First-principles data

Task: estimate the a dielectric-dependent hybrid + SOC result for the NaSbO<sub>3</sub>–AgTaO<sub>3</sub> heterointerface (substrate: CaTiO<sub>3</sub>(001)) (remark: this method failed a lab check: barrier for electrons).
Answer: ΔE<sub>c</sub> (AgTaO<sub>3</sub> relative to NaSbO<sub>3</sub>) 0.866 eV